Q: What does r2SCAN+rVV10 give for NF3(ads) on freestanding ML-WS2 (associative (non-dissociative) adsorption at 0.72 nm⁻²)?
A: The E_def,surf is 0.00 eV, the E_def(adsorbate) is 0.00 eV, the interaction energy of adsorbate and substrate frozen in their adsorbed geometries is -0.18 eV, the nonlocal dispersion contribution to the adsorption energy is -0.14 eV, the change in zero-point vibrational energy on adsorption is 0.01 eV and the highest adsorbate harmonic frequency is 1037 cm⁻¹.

Task: estimate the transition-state theory on RPBE//r2SCAN+rVV10 result for the reaction O-ZrCl3* + H2O → O-ZrCl2(OH)* + HCl (co-reactant's ligand exchange; following O-H* + ZrCl4 → O-ZrCl3* + HCl; the grafted Zr is bonded to one O and two OH of the surface) on hydroxylated hexagonal La2O3(0001), with 10.0 OH per nm² (1.20 nm² cell) (remark: r2SCAN+rVV10 missed its lab check on barriers; the barrier may be largely the molecule's release from another site).
Answer: log10[k(400 °C)/s⁻¹], starting from the adsorbed state 7.5